Calculated properties

DFT (PBEsol) run on Ga2InN6Sc3 in P3m1, No. 156, (0001) biaxial strain, ε_∥ = -3.6%, ε_⊥ = 0 finished: lowest optical phonon at the zone centre (negative if imaginary) = 85.75 cm⁻¹, mean electronic relative permittivity = 9.375, long-wavelength refractive index (mean over directions) = 3.062
HSE06 hybrid DFT run on CsLiOS in P3m1, No. 156 finished: calculated band gap = 1.94 eV
DFT (PBEsol) run on C2Ge3Sn5 in I-4m2, No. 119 finished: formation energy = 0.51 eV/atom
DFT (PBEsol) run on LaMnZn2 in P4/mmm, -2.25% biaxial strain in the (001) plane, other dimensions held finished: density of states within about 0.2 eV of the Fermi level = 0.733 states/eV per atom, mean Fermi velocity = 3.893 10⁵ m/s, spin polarisation near the Fermi level = -8.00 %, largest spin moment on one atom = 3.254 μB, energy relative to the unstrained cell = 8.157 meV/atom, mean in-plane stress, positive in tension = -3.253 GPa